DFT results

r²SCAN+rVV10 run on fcc Th, (111) slab finished: work function = 3.62 eV; vs experimental value: Th (fcc (α-Th), Fm-3m): work function 3.4 eV
r2SCAN run on L12 ScRh3 finished: density = 9.93 g/cm³, energy above competing phases = -45 meV/atom, cohesive energy = 5.73 eV/atom, states at Fermi level = 0.87 per eV per atom
r2SCAN run on ThGeTe (space group I4/mmm, No. 139) finished: shear modulus = 46 GPa, Young's modulus = 115 GPa
r2SCAN run on Ti2Zn2Al (space group P4/m, No. 83) finished: density = 5.50 g/cm³, energy above competing phases = 57 meV/atom, cohesive energy = 3.48 eV/atom, states at Fermi level = 0.44 per eV per atom
r2SCAN run on Pt5Cu6 (space group P1, No. 1) finished: volume = 13.4 Å³/atom
r2SCAN run on Sr3SbBO3 (space group P6_3/mmc, No. 194) finished: depth of the self-trapped hole's level = 0.73 eV, hole self-trapping energy = 0.324 eV
r2SCAN run on Zr2C (space group P-3m1, No. 164) finished: density = 6.18 g/cm³, energy above competing phases = 45 meV/atom, cohesive energy = 7.03 eV/atom, states at Fermi level = 0.50 per eV per atom
r²SCAN+U run on double perovskite Ba2ZnMoO6 finished: volume = 13.3 Å³/atom
HSE06 run on Ba3Y2F12 (space group P4/mbm, No. 127) finished: calculated band gap = 9.40 eV
r²SCAN+rVV10 run on Pb15BiSe16 (space group Im-3m, No. 229) finished: bulk modulus = 55 GPa
r²SCAN+rVV10 run on olivine-type Mg2SnSe4 finished: volume = 25.0 Å³/atom
r2SCAN run on Zr3TiN4 (space group Pm-3m, No. 221), (100) slab finished: surface energy = 1.53 J/m2
r2SCAN run on NdVO3 (space group Pnma, No. 62) finished: formation energy = -3.24 eV/atom
r²SCAN+U, scaled to measurement run on Li3Ca2SbO6 (space group Fddd, No. 70) finished: energy of Mn²⁺'s emission from r2SCAN+U = 1.68 eV
HSE06 run on Cd4Se3S (space group Pmn2_1, No. 31) finished: calculated band gap = 1.72 eV
r²SCAN+rVV10 run on Ag2ZnSiSeS3 (space group Cm, No. 8) finished: density = 4.74 g/cm³, energy above competing phases = 48 meV/atom, cohesive energy = 3.63 eV/atom